Simulation summary

RPBE ΔSCF on r2SCAN+rVV10 geometries run on Ru(0001), with a full layer of H in fcc hollows, surface Ru atom (bonded to 3 H and 9 Ru, and to Cl of the adsorbate; 0.1 Å above the adsorbate-free surface's top heavy atom; one of 3 alike) beside adsorbed atomic Cl, coverage 0.99 per nm² finished: Ru 3d5/2 BE (vs. E_F, one-point calibration to experiment) = 279.83 eV, XPS chemical shift of Ru 3d5/2 from the substrate component = -0.17 eV